Computed values

rhombohedral Cr2HfZrN4 (space group R3m) by TM => density of states within about 0.4 eV of the Fermi level 0.245 states/eV per atom, spin polarisation near the Fermi level -41.99 %, largest spin moment on one atom 2.452 μB
cubic dicesium uranium hexabromide (space group Fm-3m) by GGA-PBEsol (remark: doubtful) => density of states within about 0.4 eV of the Fermi level 0.838 states/eV per atom, spin polarisation near the Fermi level 99.76 %
Ru2Cl5Br (space group Amm2), S substituting for Cl (site 1 of 3), 1 in 20 by rev-vdW-DF2 => density of states within about 0.4 eV of the Fermi level 0.715 states/eV per atom
Pd4Pt5 (space group I4/mmm) by HSE06 => density of states within about 0.4 eV of the Fermi level 1.208 states/eV per atom
monoclinic Hf2ZrTaS8 (space group P2/m), Bi dopant on a Hf site (BiHf) (site 1 of 2), site fraction 1/4 by rev-vdW-DF2 => density of states within about 0.4 eV of the Fermi level 0.346 states/eV per atom
trigonal Ta2WMoC4 (space group P3m1), Hf dopant on a Ta site (HfTa) (site 1 of 2), site fraction 1/8 by LDA => density of states within about 0.4 eV of the Fermi level 0.508 states/eV per atom
orthorhombic BaAu2AlSn (space group Cmme), Si dopant on a Sn site (SiSn), site fraction 1/6 by GGA-PBEsol => density of states within about 0.4 eV of the Fermi level 0.482 states/eV per atom
Ga4NP2Sb (space group Pmm2), neutral Sb vacancy, 32-atom cell by WC => density of states within about 0.4 eV of the Fermi level 0.147 states/eV per atom